Relaxed structures from a DFT study of interstitial O near the interface of Al2SiO5 on GaN(0001)

They can include metastable forms and reference structures, such as a clean host or a free molecule. Learned potentials proposed many of the starting structures, and made any amorphous part.

A periodic cell (Al60Ga150H8N150O153Si30), relaxed in HSE06:
551
Lattice="11.037 11.47 0 -11.92 11.47 0 0.5053 -0.5656 23.5528" pbc="T T T"
N -1.305 7.862 0.03
N 0.967 10.234 0.029
N -8.327 12.368 0.037
N 3.146 12.391 0.042
N 0.46 1.669 0.071
N 2.72 3.884 0.115
N -3.411 5.554 0.084
N -4.296 8.625 0.056
N 7.246 8.613 0.063
N -10.494 10.143 0.057
N -2.122 10.889 0.077
N 9.376 10.877 0.092
N 0.02 13.166 0.05
N 2.257 15.434 0.093
N -3.803 17.013 0.087
N -1.634 19.324 0.081
O 2.246 6.691 0.306
Ga -3.481 12.209 0.491
Ga 8.013 12.196 0.511
Ga -6.544 12.974 0.504
Ga 4.939 12.967 0.502
Ga -4.344 15.204 0.548
Ga 7.125 15.206 0.548
Ga 3.188 19.003 0.542
Ga -1.613 6.031 0.618
Ga -4.795 6.83 0.625
Ga 0.427 8.472 0.597
Ga -5.665 9.851 0.576
Ga 5.864 9.856 0.572
Ga -8.672 10.544 0.61
Ga 2.796 10.553 0.603
Ga -1.241 14.489 0.643
Ga -7.399 15.982 0.593
Ga 4.067 15.985 0.584
Ga 0.985 16.769 0.636
Ga -2.02 17.481 0.628
Ga -5.15 18.285 0.642
Ga -0.813 3.003 0.651
Ga 3.883 7.55 0.692
Ga -2.599 9.102 0.712
Ga -11.82 11.386 0.728
Ga -0.363 11.433 0.713
Ga -9.669 13.605 0.702
Ga 1.8 13.665 0.69
Ga 0.146 19.807 0.671
Ga -2.976 20.56 0.738
Ga 1.411 5.069 0.78
N -3.881 3.741 2.519
N -7.863 7.56 2.541
N 0.563 8.327 2.529
N -5.641 9.886 2.54
N 5.855 9.886 2.539
N -3.456 12.163 2.478
N 8.029 12.159 2.492
N -6.528 12.919 2.486
N 4.955 12.914 2.485
N -4.319 15.212 2.519
N -0.794 2.978 2.599
N -1.652 6.038 2.578
N -4.759 6.812 2.583
N 3.681 7.569 2.624
N -2.538 9.103 2.632
N -8.724 10.613 2.569
N 2.76 10.611 2.564
N -11.826 11.38 2.646
N -0.352 11.383 2.631
N -9.626 13.645 2.631
N 1.849 13.661 2.615
N -1.231 14.452 2.592
N -7.407 15.97 2.57
N 4.07 15.967 2.556
N 0.99 16.764 2.588
N -2.082 17.511 2.583
N -5.174 18.277 2.6
N 0.122 19.805 2.602
N 1.424 5.239 2.68
N -2.968 20.572 2.653
Ga -2.573 2.468 3.181
Ga 2.773 3.964 3.246
Ga -3.437 5.528 3.182
Ga -6.534 6.287 3.173
Ga 4.985 6.269 3.225
Ga 1.895 7.056 3.191
Ga -1.204 7.819 3.219
Ga -4.328 8.595 3.205
Ga 7.163 8.595 3.219
Ga -7.402 9.336 3.187
Ga 4.096 9.363 3.219
Ga -10.477 10.116 3.247
Ga 1 10.11 3.221
Ga -2.134 10.9 3.219
Ga 9.351 10.9 3.237
Ga -5.207 11.66 3.174
Ga 6.276 11.662 3.18
Ga -8.273 12.384 3.211
Ga 3.201 12.395 3.197
Ga -3.008 13.937 3.175
Ga -6.08 14.696 3.171
Ga 5.391 14.699 3.165
Ga 2.312 15.466 3.196
Ga -0.769 16.235 3.22
Ga -3.857 16.99 3.195
Ga 1.445 18.531 3.24
Ga -1.641 19.288 3.244
Ga 0.526 1.7 3.261
Ga -0.36 4.756 3.255
Ga 0.086 13.172 3.251
N -2.555 2.463 5.137
N -3.432 5.525 5.141
N -6.531 6.289 5.133
N -7.406 9.348 5.15
N -5.198 11.652 5.135
N 6.281 11.653 5.14
N -2.993 13.932 5.132
N -6.08 14.697 5.13
N 5.394 14.699 5.125
N 0.539 1.695 5.206
N 2.757 3.977 5.189
N -0.343 4.755 5.188
N 4.962 6.28 5.168
N 1.872 7.063 5.155
N -1.206 7.83 5.167
N -4.321 8.593 5.157
N 7.16 8.594 5.17
N 4.078 9.359 5.169
N -10.489 10.121 5.194
N 0.989 10.117 5.171
N -2.114 10.891 5.165
N 9.365 10.892 5.181
N -8.285 12.396 5.168
N 3.191 12.401 5.156
N 0.099 13.164 5.195
N 2.304 15.458 5.155
N -0.772 16.227 5.165
N -3.864 16.992 5.151
N 1.429 18.532 5.184
N -1.649 19.299 5.188
Ga 0.096 -0.091 5.838
Ga 2.313 2.199 5.828
Ga -0.794 2.972 5.801
Ga -3.881 3.738 5.767
Ga 4.522 4.501 5.797
Ga 1.436 5.274 5.788
Ga -1.666 6.042 5.779
Ga -4.771 6.8 5.766
Ga 6.722 6.8 5.785
Ga -7.833 7.565 5.799
Ga 3.644 7.566 5.792
Ga 0.561 8.338 5.816
Ga -2.552 9.1 5.787
Ga 8.928 9.1 5.803
Ga -5.648 9.866 5.789
Ga 5.836 9.87 5.804
Ga -8.721 10.615 5.827
Ga 2.752 10.622 5.822
Ga -0.346 11.377 5.821
Ga -3.435 12.159 5.793
Ga 8.041 12.161 5.8
Ga -6.524 12.923 5.785
Ga 4.951 12.925 5.78
Ga 1.871 13.679 5.81
Ga -1.23 14.445 5.788
Ga -4.316 15.204 5.771
Ga 4.071 15.979 5.771
Ga 0.995 16.74 5.796
Ga -2.095 17.505 5.783
Ga 0.118 19.811 5.832
N -0.783 2.974 7.747
N -3.878 3.733 7.721
N 4.507 4.508 7.742
N 1.437 5.275 7.737
N -1.651 6.041 7.72
N -4.775 6.798 7.716
N 6.71 6.798 7.731
N -7.833 7.562 7.744
N 3.645 7.562 7.739
N -2.548 9.094 7.742
N -5.653 9.869 7.742
N -3.423 12.158 7.742
N 8.054 12.158 7.748
N -6.537 12.931 7.731
N 4.94 12.932 7.728
N -1.223 14.446 7.737
N -4.317 15.202 7.724
N 4.062 15.981 7.724
N 0.996 16.744 7.742
N -2.086 17.508 7.724
N 0.088 -0.096 7.8
N 2.305 2.2 7.792
N 0.568 8.357 7.77
N 8.931 9.095 7.755
N 5.829 9.87 7.754
N -8.731 10.614 7.79
N 2.746 10.616 7.784
N -0.353 11.373 7.787
N 1.864 13.674 7.778
N 0.127 19.827 7.784
Ga -3.429 5.534 8.306
Ga -5.202 11.665 8.344
Ga -3.865 17.001 8.312
Ga 0.522 1.695 8.4
Ga -2.545 2.475 8.377
Ga 2.751 4.004 8.392
Ga -0.326 4.761 8.351
Ga -6.534 6.28 8.399
Ga 4.946 6.282 8.401
Ga 1.889 7.057 8.382
Ga -1.204 7.826 8.356
Ga -4.324 8.58 8.355
Ga 7.157 8.582 8.369
Ga -7.408 9.326 8.427
Ga 4.069 9.327 8.424
Ga -2.129 10.867 8.418
Ga 9.348 10.869 8.427
Ga 6.274 11.668 8.35
Ga -8.277 12.39 8.415
Ga 3.199 12.393 8.408
Ga 0.083 13.165 8.388
Ga -2.982 13.943 8.373
Ga -6.093 14.714 8.37
Ga 5.38 14.718 8.361
Ga 2.312 15.474 8.39
Ga -0.765 16.228 8.356
Ga 1.448 18.527 8.389
Ga -1.645 19.294 8.365
Ga -10.488 10.137 8.475
Ga 0.989 10.137 8.465
N -3.407 5.546 10.231
N -3.844 17.015 10.236
N -2.531 2.491 10.336
N -0.313 4.754 10.302
N 1.895 7.053 10.312
N -1.171 7.811 10.291
N -4.337 8.568 10.294
N 7.143 8.568 10.307
N -5.208 11.696 10.267
N 6.267 11.698 10.272
N -2.969 13.961 10.332
N -6.102 14.733 10.313
N 5.372 14.735 10.307
N -0.751 16.224 10.305
N 1.453 18.523 10.32
N -1.612 19.281 10.3
N 0.503 1.692 10.361
N 2.739 4.004 10.36
N -6.54 6.257 10.357
N 4.94 6.258 10.358
N -7.409 9.297 10.379
N 4.069 9.297 10.377
N -2.169 10.858 10.398
N 9.307 10.86 10.404
N -8.279 12.386 10.382
N 3.197 12.386 10.376
N 0.063 13.162 10.351
N 2.299 15.475 10.358
N -10.502 10.171 10.487
N 0.976 10.172 10.477
Ga -1.649 6.039 10.844
Ga -2.087 17.508 10.85
Ga 2.288 2.204 10.886
Ga -3.882 3.794 10.851
Ga -4.76 6.777 10.884
Ga 6.72 6.775 10.887
Ga 0.581 8.322 10.931
Ga -5.634 9.883 10.893
Ga 5.842 9.883 10.899
Ga -6.514 12.935 10.939
Ga 4.96 12.938 10.937
Ga 1.846 13.675 10.881
Ga -4.319 15.262 10.855
Ga 0.14 19.792 10.944
Ga -0.779 3.007 10.973
Ga 4.499 4.505 11.038
Ga 1.43 5.301 10.95
Ga -2.569 9.017 10.992
Ga 8.911 9.019 11.001
Ga -0.434 11.408 11.04
Ga 11.042 11.407 11.047
Ga -3.48 12.186 10.957
Ga 7.996 12.186 10.963
Ga -1.218 14.476 10.972
Ga 4.057 15.976 11.041
Ga 0.991 16.77 10.957
Ga -7.842 7.52 11.108
Ga 3.636 7.52 11.102
Ga -8.664 10.592 11.11
Ga 2.813 10.592 11.105
H -2.46 8.645 12.475
H -2.885 20.132 12.487
O -5.481 10.342 12.604
O 6.005 10.341 12.611
O 2.233 2.089 12.746
O -3.91 3.831 12.698
O -1.69 5.668 12.689
O -4.632 6.41 12.671
O 0.96 8.187 12.736
O 1.79 13.567 12.741
O -4.345 15.301 12.702
O -2.125 17.142 12.694
O -5.069 17.877 12.672
O 1.176 5.454 12.849
O -3.576 12.562 12.824
O 7.899 12.559 12.83
O -6.464 13.29 12.798
O 5.009 13.296 12.796
O 0.512 19.655 12.753
O -0.399 0.379 12.896
O -0.374 3.159 12.877
O 4.161 4.156 12.908
O 3.559 7.068 12.877
O -8.187 10.463 12.878
O 3.293 10.457 12.874
O -0.835 11.855 12.893
O -0.814 14.633 12.875
O 3.715 15.635 12.914
O 0.74 16.926 12.857
O 3.115 18.546 12.884
Al -4.809 13.736 13.413
Al 6.666 13.737 13.413
Al 0.612 1.777 13.509
Al -0.345 4.832 13.478
Al -3.287 5.433 13.497
Al 0.174 13.255 13.508
Al -0.782 16.305 13.485
Al -3.722 16.901 13.501
Al -8.055 13.71 13.598
Al 3.419 13.715 13.6
Al 2.151 6.645 13.776
Al 1.708 18.124 13.787
Al -2.417 11.665 13.876
Al 9.057 11.659 13.882
O -3.336 10.103 13.983
O 8.141 10.094 14.004
Si -5.021 10.082 14.085
Si 6.456 10.076 14.094
Si 0.553 8.814 14.166
Si 0.111 20.29 14.183
Al -5.116 7.047 14.275
Al 6.363 7.042 14.274
Si 4.283 4.762 14.434
O -0.983 8.884 14.449
O -10.141 10.201 14.443
O 1.341 10.19 14.44
Si -8.611 10.804 14.376
Si 2.867 10.803 14.371
Si 3.837 16.239 14.443
O -1.424 20.357 14.478
O -3.344 7.045 14.607
O 5.952 8.646 14.617
O -5.521 8.653 14.615
O 3.003 12.371 14.639
O -3.785 18.507 14.608
O -8.464 12.373 14.652
O 5.561 5.602 14.827
Al -2.641 8.646 14.83
Al 8.836 8.636 14.844
O 5.117 17.078 14.831
O -2.736 4.49 14.876
O -3.15 15.956 14.873
O 2.952 5.5 15.08
O 1.15 7.527 15.052
O -4.803 13.878 15.084
O 6.666 13.874 15.084
O -7.821 14.722 15.128
O 3.65 14.726 15.132
O 2.511 16.984 15.098
O 0.715 19.009 15.074
O 0.778 1.707 15.179
O -5.435 11.186 15.155
O 6.043 11.181 15.162
O 0.339 13.205 15.181
O -0.299 5.245 15.252
O -0.719 16.722 15.26
O -2.2 12.239 15.453
O 9.271 12.224 15.46
O -7.919 10.283 15.828
O 3.559 10.293 15.829
Si -1.723 4.754 16.026
Si -2.144 16.235 16.026
Al 0.094 6.748 16.407
O 8.613 9.228 16.415
O -2.853 9.285 16.385
Al -0.336 18.232 16.433
Al 1.077 0.833 16.572
Al -6.298 11.089 16.641
Al 5.179 11.096 16.647
Al 0.637 12.326 16.571
Si -5.239 13.912 16.578
Si 6.235 13.907 16.579
Al -8.268 13.854 16.73
Al 3.204 13.879 16.744
O -1.383 3.358 16.832
O -6.598 12.984 16.835
O 4.87 12.99 16.835
O 1.751 3.505 16.946
Al 2.767 5.016 16.935
O -10.697 10.587 16.877
O 0.771 10.611 16.867
O -1.809 14.853 16.857
O -1.778 6.101 16.963
Al -2.423 12.825 17.006
Al 9.048 12.833 17.006
O 1.327 14.988 16.971
Al 2.339 16.517 16.965
O -2.21 17.592 16.95
O -5.334 15.358 17.227
O 6.16 15.354 17.231
O -0.303 8.163 17.348
O -9.218 12.453 17.297
O 2.26 12.468 17.3
O 1.478 6.184 17.365
Al -8.814 10.639 17.377
Al 2.663 10.658 17.373
O 1.029 17.659 17.416
O -0.748 19.632 17.395
O -4.131 13.097 17.533
O 7.332 13.075 17.529
Al 0.219 3.234 17.681
O 3.99 3.871 17.74
O 3.917 6.606 17.66
O 6.728 6.775 17.741
Al -0.209 14.723 17.701
O 3.568 15.359 17.746
O 3.454 18.079 17.698
O -4.763 6.76 17.763
Si -3.33 9.709 17.81
Si 8.149 9.702 17.829
O -4.942 10.14 17.758
O 6.538 10.134 17.767
O -0.172 1.384 17.867
Si 0.398 9.433 17.933
O -0.613 12.869 17.876
Si -0.035 20.902 17.968
O 2.033 9.067 18.14
Al -3.039 6.719 18.25
O -9.443 9.058 18.186
O -7.262 10.803 18.198
O 4.217 10.803 18.203
O -2.553 11.2 18.228
O 8.931 11.186 18.227
Al -3.473 18.213 18.224
Al 2.433 7.341 18.351
Al 1.977 18.797 18.449
Si -6.159 6.897 18.534
Si 5.331 6.894 18.513
Al -6.381 15.546 18.597
Al 5.117 15.555 18.602
O -3.025 8.446 18.777
O 8.455 8.449 18.819
O -0.173 4.067 19.14
Al -6.039 10.067 19.213
Al 5.439 10.051 19.215
O -0.239 10.182 19.177
Al -1.162 11.613 19.245
Al 10.312 11.623 19.246
O -0.6 15.575 19.161
O -0.658 21.678 19.202
O -2.645 5.292 19.287
O -6.51 8.31 19.266
O 4.974 8.297 19.258
O -3.069 16.798 19.271
O -2.321 2.526 19.449
Al -4.385 13.203 19.389
Al 7.093 13.197 19.39
O 5.375 5.584 19.547
O -2.766 14.032 19.473
O -5.723 14.293 19.646
O 5.753 14.287 19.648
O 4.922 17.055 19.563
Si -1.707 4.073 19.679
Si -2.15 15.571 19.665
O 2.05 6.963 19.945
O 6.654 11.545 19.974
O -4.873 11.564 19.961
O 1.622 18.431 20.05
O -0.785 0.891 20.903
O -1.239 12.38 20.888
O -6.16 10.034 21.082
O 5.367 10.008 21.084
O 1.415 2.604 21.338
O -1.36 3.752 21.301
O -0.021 5.951 21.279
O -2.158 7.428 21.264
O 2.948 9.108 21.325
O -3.483 9.892 21.345
O -10.17 11.113 21.327
O 1.259 11.093 21.27
O -4.266 13.436 21.346
O 0.979 14.045 21.309
O -1.784 15.296 21.293
O 1.879 16.201 21.325
O -2.525 18.772 21.325
O 2.281 4.794 21.369
Si 2.459 6.427 21.365
O -5.168 7.51 21.36
O 6.361 7.506 21.362
O -8.572 9.036 21.38
O 8.05 9.857 21.363
O 7.211 13.438 21.351
O 4.162 14.081 21.422
O -7.316 14.214 21.411
Al -2.051 2.112 21.534
Al -5.833 5.878 21.515
Al 5.704 5.878 21.513
O 4.075 6.673 21.517
Al -6.89 8.44 21.546
O 0.263 8.599 21.464
Si -4.767 10.831 21.48
Si 6.761 10.798 21.479
Al -2.487 13.622 21.52
Si -5.672 14.433 21.506
Si 5.791 14.404 21.516
O 6.231 15.95 21.512
O -5.173 15.962 21.492
O -0.133 17.515 21.496
Si 1.952 17.832 21.503
O 3.587 18.153 21.517
O -0.222 20.136 21.472
Al 0.431 4.281 21.599
Al 4.6 8.444 21.563
Al 0.027 15.708 21.587
Al 7.938 8.142 21.714
Al -3.611 8.185 21.717
Al 0.385 12.47 21.747
Al 0.837 1.015 21.762
Al 3.028 3.262 21.818
Si -0.675 7.301 21.805
Si -9.969 9.604 21.835
Si 1.518 9.596 21.802
Al 2.607 14.68 21.8
Si -1.042 18.797 21.88
H -2.941 5 22.617
H -1.608 10.243 22.614
H 9.885 10.234 22.629
H -7.884 11.798 22.573
H 3.6 11.825 22.576
H -3.341 16.466 22.622
N 1.942 6.901 22.945
N -4.767 11.141 23.26
N 6.735 11.127 23.259
N -2.021 1.926 23.438
N -2.457 13.409 23.423
N -5.602 14.166 23.416
N 5.87 14.159 23.424
N 1.867 17.996 23.386
N 0.221 4.196 23.545
N -6.014 5.716 23.539
N 5.571 5.698 23.545
N -6.87 8.738 23.508
N 4.628 8.731 23.525
N -0.219 15.649 23.524
